First-principles data

HSE06 gives a fluorine dopant on an oxygen site neighboring an indium dopant on a tin site in rutile SnO2 (P4_2/mnm) (charge +1, spin 1/2, about Cs symmetry, nucleus: Sn with 6 O at 2.04 to 2.09 Å, 4.79 Å from the atom with the most spin, mean of 2 alike) (remark: the isotropic part lacks core polarization) a ¹¹⁹Sn isotropic hyperfine parameter of 16.7 MHz and an anisotropic ¹¹⁹Sn hyperfine coupling constant b (A∥ = a + 2b) of -0.89 MHz.